## LaBrI<sub>2</sub> (Cmcm)
optB88-vdW results
remark: without LO-TO splitting
highest phonon wavenumber at q = 0 (without LO–TO splitting): 162 1/cm

## AlInHg<sub>2</sub>Br<sub>4</sub> (P1), in the Hg<sub>2</sub>InAlCl<sub>4</sub> lattice
HISS results
calculated E<sub>g</sub>^dir: 1.123 eV